First-principles data

the gas-phase dissociative electron attachment e⁻ + Hacac → CH3CCHC(O)CH3 + OH⁻, parent molecule: acetylacetone (enol); PBE0-D3(BJ)//ωB97X-D3(BJ) (remark: not checked against measurements); 0 K thermochemical threshold energy: 3.53 eV
the gas-phase dissociative ionization e⁻ + CF3OCHF2 → CHF2O⁺ (rearranged) + CF3 + 2 e⁻, parent molecule: difluoromethyl trifluoromethyl ether; r2SCAN-D4//ωB97X-D3(BJ); 0 K thermochemical threshold energy: 11.53 eV
gas-phase dissociative electron attachment e⁻ + YH(NHMe)2 → Y(NHMe)2⁻ + H; ωB97M-V//ωB97X-D3(BJ) (remark: not checked against measurements); 0 K thermochemical threshold energy: 2.38 eV
gas-phase dissociative ionization e⁻ + HfCl3(NHMe) → HfCl2(NHMe) + Cl⁺ + 2 e⁻; r2SCAN-D4//ωB97X-D3(BJ) (remark: not checked against measurements); 0 K thermochemical threshold energy: 18.32 eV
reaction CClI2(g) + e⁻ → CI2⁻(g) + Cl(g); B2GP-PLYP-D3(BJ)//ωB97X-D3(BJ) (remark: not checked against measurements); 0 K thermochemical threshold energy: 0.91 eV
gas-phase electron-impact dissociative ionization e + HfH2F2 → HfH2F⁺ + F + 2e; B2GP-PLYP-D3(BJ)//ωB97X-D3(BJ) (remark: not checked against measurements); 0 K thermochemical threshold energy: 14.70 eV
gas-phase dissociative ionization e⁻ + HfMe3 → HfMe2 + CH3⁺ + 2 e⁻; B2GP-PLYP-D3(BJ)//ωB97X-D3(BJ) (remark: not checked against measurements; the spin-orbit correction may lower a closed shell slightly too much); 0 K thermochemical threshold energy: 12.82 eV
dissociative electron capture by gaseous WFCl4 to give WCl4 + F⁻; PBE0-D3(BJ)//ωB97X-D3(BJ) (remark: not checked against measurements); 0 K thermochemical threshold energy: 1.01 eV